Calculated properties

When a tetragonal Ba2OTe(001)/hexagonal BN(0001) junction is calculated with r²SCAN+rVV10, the W_sep is 0.314 J m-2, the minimum distance across the interface d_min is 3.43 Å and the interfacial dipole shift is 0.383 eV.
We ran r²SCAN+rVV10 with HSE06 band edges on V(110) on ZrO2(111) (baddeleyite type) and found that its barrier height ΦBn is 0.955 eV.
When a cubic BaTe(100)/orthorhombic Ca2Ge(001) junction is calculated with r²SCAN+rVV10, the W_sep is 0.651 J m-2, the minimum distance across the interface d_min is 3.13 Å and the interfacial dipole shift is -0.148 eV.
When Fm-3m KF(100) on F-43m GaN(110) is calculated with r²SCAN+rVV10, the W_sep is 0.533 J m-2, the minimum distance across the interface d_min is 1.91 Å and the interfacial dipole shift is -2.68 eV.